Calculated properties

* Li2GaAlO4 (C2/m): DFT (PBEsol) CBM effective mass 0.47 m_0
* Au4 Br1 N1 (P-43m, no. 215): r²SCAN+rVV10 CBM effective mass 0.47 m_0